DFT results

| Compound | Space group | System | Method | Remark | Lattice thermal conductivity suppression (1 − κ_L/κ_L,0) at 300 K [%] | Defect-induced thermal resistivity at 300 K [m K/kW] |
|---|---|---|---|---|---|---|
| 4H-SiC | P63mc, no. 186 | Er_Si, polytype 4H, cubic (k) Si site, charge state -1, N_def = 1E20 cm^-3, direction-averaged, carrier scattering of phonons omitted | HSE06 (partly with r2SCAN force constants) + T-matrix and Boltzmann transport | the same calculation in r2SCAN missed its lab check on dopants that give free carriers; the defect's scattering is probably a little low; from a small supercell, whose images affect the defect strongly | 71 | 5.2 |